{"compound": "reduced-density amorphous InGaZnO₄ (ρ = 4.75 g cm⁻³)", "system": "In atom (bonded to 4 O; 3.99 Å from the defect) at interstitial H (charge -1; as H on metal; nearest metals Zn at 1.7 Å, In at 2.1 Å, Zn at 2.9 Å, In at 2.9 Å and Ga at 3.3 Å)", "method": "DFT (r2SCAN)", "remark": "such values missed their lab check, which had only other elements; a learned potential made the glass; usually not the lowest form at this charge; the sign means little, as η is near 1", "quadrupole coupling constant C_Q of ¹¹⁵In [MHz]": 134, "EFG asymmetry parameter η": 0.98}